Computed values

[LAK on r2SCAN geometries] GaN (P63mc) with Sb on 6.25% of the N sites (2.7×10²¹ cm⁻³), periodic array of neutral dopants, at the undoped r2SCAN lattice, no spin-orbit coupling (remark: not checked against measurements; the valence band edge is ill-defined): theoretical mean energy of the third-lowest impurity band in the gap (above the valence band edge) = 1.56 eV, theoretical bottom of the third-lowest impurity band in the gap (above the valence band edge) = 0.75 eV, theoretical top of the third-lowest impurity band in the gap (above the valence band edge) = 2.19 eV, filling of the third-lowest impurity band in the gap = 100 %, share on Sb of the third-lowest impurity band in the gap = 42 %, share on Sb's neighbors of the third-lowest impurity band in the gap = 23 %
[optB88-vdW//rev-vdW-DF2] acac(ads) → CH3C(O)CC(CH3)O(ads) + H(ads) on CoSi2(110) with mixed Co/Si termination, acac: acetylacetonate (remark: not checked against measurements; the surface itself rearranges): ΔrE for separately adsorbed species = 0.20 eV
[DFT (r2SCAN)] amorphous InZnO_x (In/Zn = 1/1), In atom (bonded to 5 O at 2.07 to 2.42 Å), defect-free quenched configuration #7 (remark: such values missed their lab check, which had only other elements; a learned potential made the glass): QCC C_Q for In-115 = -182 MHz, η (EFG) = 0.81
[optB86b-vdW on r2SCAN geometries] NbN in P-6m2, Mn on N's site, rich limits set by the pure elements or spontaneous vacancies, ignoring other compounds (remark: not checked against measurements): solution energy of Mn under Nb-rich conditions, relative to bulk Mn = 4.56 eV, solution energy of Mn under N-rich conditions, relative to bulk Mn = 7.23 eV
[r2SCAN+rVV10 on r2SCAN geometries] Si(100)-(2×1), with one F on each dimer atom, recoil ejection of SiF from the surface, kick 50° from the outward normal at a random open azimuth to the group SiF as a whole, which has 3 Si-Si bonds to the surface and whose Si lies 1.51 Å below the highest atom, 1.18 nm² cell at 0 K (remark: the same calculation in r2SCAN missed its lab check on differences between elements' cohesive energies): neutral SiF removal energy at frozen geometry = 6.41 eV
[RPBE] twin boundary on (42-61) in WC-type TaN (remark: not checked against measurements): specific grain boundary energy = 2.572 J/m^2
[r2SCAN+rVV10] organosilicate glass (SiCOH) with CH2 as a quarter of its bridges (modelled as Si32C16O48H32), reaction Si-C + CH3OH → Si-OCH3 + H-C of one molecule with one Si-C bond, at one 1.86 Å bond picked for a low transition state, with the attacked Si bonded to 3 O and 1 C, and the leaving C to 2 H and 2 Si at angles of 108°, 111° and 114° to the bond (remark: not checked against measurements; the glass is a bond-switching model): encounter complex energy relative to the infinitely separated molecule and glass = -0.48 eV
[DD-PBE0 on HSE06 geometries] α-GaN, W in an interstitial position (W_i), q = +1, S = 1/2, approximate Cs symmetry: total net spin on gallium atoms = 0.15 electrons, total net spin on nitrogen atoms = 0.23 electrons, total net spin on tungsten atoms = 0.61 electrons
[r2SCAN+rVV10] AbA CaC AbA BcB CaC AbA-stacked 6-layer WSe2, bottom-up stacking notation, uppercase anions: distance between neighboring atomic planes at the interface of layers 1 and 2 from the bottom = 3.277 Å, distance between neighboring atomic planes at the interface of layers 2 and 3 from the bottom = 3.268 Å, distance between neighboring atomic planes at the interface of layers 3 and 4 from the bottom = 3.268 Å, distance between neighboring atomic planes at the interface of layers 4 and 5 from the bottom = 3.269 Å, distance between neighboring atomic planes at the interface of layers 5 and 6 from the bottom = 3.277 Å
[PBEsol ΔSCF on r2SCAN+rVV10 geometries] pristine (001) facet of C54-type TiSi2, surface Ti atom (bonded to H and 8 Si; level with the adsorbate-free surface's top heavy atom) beside intact adsorbed SiH3Cl, θ = 0.64 nm⁻² (remark: its lab check passed, but had no case like this; the thin slab distorts; the surface is metastable, as it has a lower form; its calibration, in a metal, may not carry over; at best metastable, as a reacted form is lower): BE(Ti 2p3/2) relative to the Fermi edge with single-line experimental calibration = 453.89 eV
[HSE06 on r2SCAN geometries] amorphous GaZnO_x (Ga/Zn = 2/1), H atom (neighbours Ga at 1.58 Å (which has 3 O); nearest O at 2.79 and 2.84 Å) at an O vacancy holding one H (charge 0; as H on metal; the missing O was bonded to 3 Ga; nearest metals Ga at 2.2 Å, Ga at 2.3 Å, Ga at 2.4 Å, Ga at 2.7 Å and Zn at 3.0 Å) (remark: a learned potential made the glass; this form is never the stable one in HSE06): s-like net spin within the atom's PAW radius = 0.008 electrons
[r2SCAN+rVV10] GeS2 glass, reaction S-S + H2O → S-OH + H-S of one molecule with one S-S bond, one 2.02 Å bond taken as representative, with the attacked S bonded to 1 S and 1 Ge and the leaving S bonded to 1 S and 1 Ge at an angle of 105° to the bond (remark: a learned potential made the glass): ΔE_ZPE (free gas + empty glass → pre-reactive complex) = 0.05 eV, reaction-energy zero-point correction ΔZPE (free gas and pristine glass as reference) = 0.01 eV
[rev-vdW-DF2//r2SCAN+rVV10] NH2/H-terminated AlN(10-10) (one NH2 per surface Al, one H per surface N), reaction N-AlCl2* + NH2 → N-AlCl(NH2)* + Cl (ligand's substitution by a radical; following N-H* + AlCl3 → N-AlCl2* + HCl; the grafted Al is bonded to one N and two NH2 of the surface), periodic cell with a 0.93 nm² cross section (remark: not checked against measurements; a barrierless path may exist): energy barrier relative to the adsorbed reactants = 0.38 eV, saddle-point energy relative to the reactant asymptote = 0.11 eV, reverse barrier from the adsorbed products = 0.91 eV, overall energy barrier including desorption (largest rise from any state to a subsequent one) = 1.50 eV
[optB88-vdW//rev-vdW-DF2] HCOOH* → HCOO* + H* on Mo(110) precovered with 10.7 CO/nm², simulation cell of 1.12 nm² in the surface plane (remark: the same calculation in rev-vdW-DF2 missed its lab check on clean surfaces' barriers): energy barrier for the surface reaction from the adsorbed initial state = 0.83 eV, reverse activation barrier from the separately adsorbed products = 1.72 eV, ETS(covered) − ETS(clean), both relative to the gas phase = 1.20 eV
[ωB97X-D3(BJ)] gas-phase ligand exchange between ZrH2Cl2 and BH3 to form ZrH3Cl and BH2Cl: Zr-H bond length in the first product (bond formed by the reaction) = 1.84 Å, Mayer bond order of the first product's new zirconium–hydrogen bond = 0.96, partial atomic charge (Hirshfeld) on Zr in product 1 = 0.70 e
[RPBE on r2SCAN+rVV10 geometries] Sc adatom on a free-standing 1T-HfS2 monolayer with a nearest-neighbour S divacancy across the layer, one vacancy in the top and one in the bottom face (remark: the same calculation in r2SCAN+rVV10 missed its lab check): saddle-point energy for passing through, measured from the free-atom limit = -2.28 eV, transition-state energy for passing through the sheet, relative to an adatom on the pristine sheet = 1.53 eV